rev-vdW-DF2//r2SCAN+rVV10 run on clean (0001) facet of α-Al2O3, reaction Al(dmae)2* + Hdmae(g) → Al(dmae)3* + H* (on O) (dmae = 2-dimethylaminoethoxide) at a top Al atom (originally bonded to 3 O), periodic surface cell, 1.37 nm² in area (remark: not checked against measurements; a state may be metastable; crowded by its periodic images) finished: reaction energy of the ligand's uptake = -1.44 eV
ωB97M-V//r2SCAN+rVV10 run on β-ZrF4(100), reaction Zr(OCH3)3* + F* + Si(CH3)3(OCH3)(g) → Zr(OCH3)4* + SiF(CH3)3(g) at a top Zr atom (originally bonded to 6 F), 1.54 nm² cell (remark: not checked against measurements; a state may be metastable) finished: reaction energy of the ligand's uptake = 0.01 eV
HSE06-D3(BJ)//r2SCAN+rVV10 run on α-AlF3(01-12) with one extra AlF3 formula unit, reaction AlI2* + F* + SiI4(g) → AlI3* + SiFI3(g) at the added Al atom (originally bonded to 5 F), periodic surface cell, 1.92 nm² in area (remark: not checked against measurements; a state may be metastable) finished: reaction energy of the ligand's uptake = -0.07 eV
RPBE//r2SCAN+rVV10 run on bare monoclinic HfO2(-111), reaction Hf* + Htfac(g) → Hf(tfac)* + H* (on O) (tfac = trifluoroacetylacetonate) at a top Hf atom (originally bonded to 6 O), 1.31 nm² cell (remark: not checked against measurements) finished: reaction energy of the ligand's uptake = -0.81 eV